Calculated properties

The (10-11) surface of BaPdTeO6 (space group P312) was studied in DFT (r2SCAN) (remark: may be polar), where its surface energy equals 1.02 J/m². a (311)-oriented G-phase Hf6Co16Ge7 surface was studied in DFT (r2SCAN), where its surface energy equals 2.32 J/m². The (11-20) surface of InAlN2 (space group P3m1) was studied in DFT (r2SCAN), where its surface energy equals 1.49 J/m². Within DFT (r2SCAN), a (311)-oriented cubic ZrSi26C27 surface (space group F-43m) (remark: may be polar) is found to have a surface energy of 3.60 J/m². Within DFT (r2SCAN), a (100)-oriented cubic RhZn surface (space group Pm-3m) is found to have a surface energy of 2.15 J/m². a (001)-oriented orthorhombic La2Pd5Cu5 surface (space group Cmmm) was studied in DFT (r2SCAN), where its surface energy equals 1.51 J/m². Within DFT (r2SCAN), the (105) surface of Mg2Ag5Ga3 (space group P4/mmm) is found to have a surface energy of 0.79 J/m². Within DFT (r2SCAN), a (331)-oriented orthorhombic SrLaAl3O7 surface (space group Cmm2) is found to have a surface energy of 1.48 J/m².